PBEsol+D3(BJ) run on monoclinic Sr₂SnO₂S₂ [C2/m, No. 12] finished: calculated direct gap Eg,dir = 2.552 eV